Simulation summary

Q: What does PBEsol at r2SCAN's lattice give for S on C's site next to vanadium (V, which isn't a vacancy) on Si's site in 4H-SiC [P63mc] (4H polytype, charge +1, C3v symmetry)?
A: The average S–Si bond length over 3 bonds to the defect S is 2.186 Å.